{"formula": "BaMgTe₂", "sg": "P4/mmm", "xc": "PET-OMAD-S (machine-learned potential)", "remark": "doubtful: the cell and its end members may not have kept one structure", "mixing energy relative to BaTe and MgTe in the Fm-3m structure [meV/atom]": 223.4}